Computed values

monoclinic HfO2, point defect Cu_Hf, net spin 1 μB at charge 0 and 2 μB at charge -1, in a metastable form at charge 0
functional: HSE06 + one-dimensional multiphonon theory
remark: the same atoms are lower as another defect; may be a broken-symmetry spin state; the spin is unsure; the host also self-traps holes; from an extrapolated curve; other routes probably dominate; such values missed their lab check badly, and real capture can be far faster
direct MPE hole capture cross section at 300 K (initial charge -1): 9.8e-16 cm²
direct MPE hole capture cross section at 150 K (initial charge -1): 1.8e-15 cm²
direct MPE hole capture cross section at 450 K (initial charge -1): 6.7e-16 cm²
nonradiative hole capture coefficient at 300 K, direct multiphonon emission, for a centre initially in charge state -1: 6.5e-09 cm³/s
activation energy of the hole capture cross section near 300 K for charge state -1: -0.02 eV

ZnGaInO4 (#10), V_O-V_Ga, with its cations ordered, on the O site with 2 Ga + 2 Zn neighbours at a mean 1.99 Å, net spin 2 μB at charge +1 and 1 μB at charge 0
functional: r2SCAN + one-dimensional multiphonon theory with HSE06 coupling
remark: one charge is never the lowest (negative U); near or past the s-wave limit, so it only shows fast capture; such values missed their lab check badly, and real capture can be far faster
direct MPE hole capture cross section at 300 K (initial charge 0): 6.8e-16 cm²

diamond cubic Si (Fd-3m), Pt on Si's site next to interstitial H, net spin 1 μB at charge 0 and 0 μB at charge -1
functional: DD-r2SCAN + one-dimensional multiphonon theory with HSE06 coupling
remark: the spin is unsure; from an extrapolated curve; other routes probably dominate; such values missed their lab check badly, and real capture can be far faster
direct MPE hole capture cross section at 300 K (initial charge -1): 5.8e-23 cm²

GaN, H_i-V_N, net spin 0 μB at charge +2 and 1 μB at charge +1
functional: HSE06 + one-dimensional multiphonon theory
remark: one charge is never the lowest (negative U); one vibration describes it poorly; from an extrapolated curve; near or past the s-wave limit, so it only shows fast capture; such values missed their lab check badly, and real capture can be far faster
direct NMP electron capture cross section, 300 K, charge state +2: 3.6e-13 cm²
direct NMP electron capture cross section, 150 K, charge state +2: 5.4e-13 cm²
direct NMP electron capture cross section, 450 K, charge state +2: 2.8e-13 cm²
electron trapping coefficient at 300 K via direct multiphonon emission, trap charge state +2 prior to capture: 9.5e-06 cm³/s
thermal activation energy of σn near 300 K, electron capture at q = +2: -0.01 eV

4H-SiC (P63mc), interstitial Mo, net spin 1 μB at charge +1 and 0 μB at charge 0
functional: HISS + one-dimensional multiphonon theory with HSE06 coupling
remark: other routes probably dominate; depends on where the coupling is taken; such values missed their lab check badly, and real capture can be far faster
direct NMP electron capture cross section, 300 K, charge state +1: 9.8e-21 cm²

β-Si3N4 (#176), point defect As_N, on the N site with 3 Si neighbours at a mean 1.73 Å, net spin 1 μB at charge +1 and 0 μB at charge 0, in a metastable form at charge 0
functional: DD-r2SCAN + one-dimensional multiphonon theory with HSE06 coupling
remark: one charge is never the lowest (negative U); other routes probably dominate; such values missed their lab check badly, and real capture can be far faster
direct MPE hole capture cross section at 300 K (initial charge 0): 2.6e-23 cm²